DFT results

PBE run on Sc₂GaAlO₆ in Cm, no. 8, P = 7.5 GPa finished: longest distance from Sc to its first shell of neighbours = 2.292 Å, change in volume = -5.525 %
r2SCAN run on scandium tantalate (ScTaO₄) in Cmc2₁, no. 36 finished: longest distance from Sc to its first shell of neighbours = 2.533 Å
PBE run on YSc6InN8 in Pmm2, +1.5% biaxial strain in the (001) plane finished: longest distance from Sc to its first shell of neighbours = 2.351 Å, strain normal to the (001) plane = -0.698 %
PBEsol run on Sc₂Ga₂Al₃N₇ in Cm, no. 8, -1.2% isotropic strain within the (001) plane finished: longest distance from Sc to its first shell of neighbours = 2.212 Å, strain normal to the (001) plane = 0.782 %
PBEsol run on YSc2AlN4 in P2/m, -1.5% uniaxial strain along [010] finished: longest distance from Sc to its first shell of neighbours = 2.308 Å, mean transverse strain = 0.379 %
PBEsol run on heptascandium decachloride (Sc₇Cl₁₀) in C2/m, no. 12, -1% isotropic strain within the (001) plane finished: longest distance from Sc to its first shell of neighbours = 2.655 Å, strain normal to the (001) plane = 0.684 %
PBE+D3(BJ) run on ScAgBr₄ in P2/m, no. 10, -1.6% [001] uniaxial strain finished: longest distance from Sc to its first shell of neighbours = 2.695 Å, mean transverse strain = 0.357 %
PBEsol run on GeSc₂Se₂Te₂ in Imm2, no. 44, +1% [010] uniaxial strain finished: longest distance from Sc to its first shell of neighbours = 2.909 Å, mean transverse strain = -0.095 %
PBEsol run on thortveitite (Sc2Si2O7) in C2/m, -3% biaxial strain in the (001) plane finished: longest distance from Sc to its first shell of neighbours = 2.132 Å, strain normal to the (001) plane = 3.103 %
PBEsol run on Sc₅InN₆ in C2/m, no. 12, +1% isotropic strain within the (001) plane finished: longest distance from Sc to its first shell of neighbours = 2.288 Å, strain normal to the (001) plane = -0.617 %
r2SCAN run on scandium oxide (Sc₂O₃) in C2/m, no. 12, -2.4% [001] uniaxial strain finished: longest distance from Sc to its first shell of neighbours = 2.372 Å, mean transverse strain = 0.548 %
LDA run on CsSc3Au2Te6 in C2/m, +0.75% uniaxial strain along [010] finished: longest distance from Sc to its first shell of neighbours = 2.947 Å, mean transverse strain = -0.171 %
PBEsol run on ScCoSi in Pnma, no. 62, -2.25% [100] uniaxial strain finished: longest distance from Sc to its first shell of neighbours = 3.317 Å, mean transverse strain = 0.683 %
r2SCAN run on YScInN₃ in C2/m, no. 12, P = 4 GPa finished: longest distance from Sc to its first shell of neighbours = 2.356 Å, change in volume = -2.066 %
PBEsol run on SrSc₂HfO₆ in Imm2, no. 44, P = 8 GPa finished: longest distance from Sc to its first shell of neighbours = 2.203 Å, change in volume = -4.856 %
PBE run on ScPb₂NbO₆ in Amm2, no. 38, -1.5% isotropic strain within the (100) plane finished: longest distance from Sc to its first shell of neighbours = 2.175 Å, strain normal to the (100) plane = 1.045 %
PBEsol run on scandium aluminate (ScAlO₃) in C2/m, no. 12, +0.8% isotropic strain within the (001) plane finished: longest distance from Sc to its first shell of neighbours = 2.181 Å, strain normal to the (001) plane = -0.467 %
PBEsol run on ScVSiGe in Pmc2₁, no. 26, -1.6% isotropic strain within the (100) plane finished: longest distance from Sc to its first shell of neighbours = 2.805 Å, strain normal to the (100) plane = 1.443 %
PBEsol run on La₃Sc₂N₅ in C2/m, no. 12, +1.5% isotropic strain within the (001) plane finished: longest distance from Sc to its first shell of neighbours = 2.626 Å, strain normal to the (001) plane = -0.974 %
PBEsol run on ScPb₂TaO₆ in Pmm2, no. 25, -0.5% isotropic strain within the (001) plane finished: longest distance from Sc to its first shell of neighbours = 2.206 Å, strain normal to the (001) plane = 0.707 %
PBEsol run on ScGaAl₂N₄ in Pm, no. 6, +0.75% [010] uniaxial strain finished: longest distance from Sc to its first shell of neighbours = 2.127 Å, mean transverse strain = -0.220 %
r2SCAN run on YScGa4N6 in Cm, -0.8% biaxial strain in the (100) plane finished: longest distance from Sc to its first shell of neighbours = 2.142 Å, strain normal to the (100) plane = 0.801 %
PBEsol run on ScInSi₂O₇ in C2, no. 5, +1% isotropic strain within the (001) plane finished: longest distance from Sc to its first shell of neighbours = 2.184 Å, strain normal to the (001) plane = -1.080 %
PBEsol run on YSc2GaN4 in Cm, at 8 GPa finished: longest distance from Sc to its first shell of neighbours = 2.335 Å, change in volume = -4.040 %
PBE run on Sc₃InN₄ in Pmmm, no. 47 finished: longest distance from Sc to its first shell of neighbours = 2.291 Å
r2SCAN run on Sc2AlN3 in Immm, +1% biaxial strain in the (001) plane finished: longest distance from Sc to its first shell of neighbours = 2.250 Å, strain normal to the (001) plane = -0.403 %
PBEsol run on YScGaN₃ in Imm2, no. 44 finished: longest distance from Sc to its first shell of neighbours = 2.336 Å
PBE run on perovskite gadolinium scandate, -0.5% isotropic strain within the (001) plane finished: longest distance from Sc to its first shell of neighbours = 2.132 Å, strain normal to the (001) plane = 0.396 %
PBEsol run on Y₃Sc₂InN₆ in P2/m, no. 10, +1.5% [100] uniaxial strain finished: longest distance from Sc to its first shell of neighbours = 2.394 Å, mean transverse strain = -0.318 %
PBEsol run on Sc₃AlN₄ in C2/m, no. 12, -1.6% isotropic strain within the (001) plane finished: longest distance from Sc to its first shell of neighbours = 2.251 Å, strain normal to the (001) plane = 1.003 %
PBEsol run on Sc₇AlN₈ in C2/m, no. 12, -2.4% [100] uniaxial strain finished: longest distance from Sc to its first shell of neighbours = 2.264 Å, mean transverse strain = 0.560 %
PBEsol run on Sc5In2N7 in C2/m, -0.8% biaxial strain in the (010) plane finished: longest distance from Sc to its first shell of neighbours = 2.263 Å, strain normal to the (010) plane = 0.429 %